DFT results

Compound & Symmetry & Method & Remark & ΔH$_f$ [eV/atom] \\
\hline
rhombohedral Cr₂AlNbSe₆ & #146 & GGA-PBE & doubtful: it includes the strain energy of another functional's geometry & -0.63 \\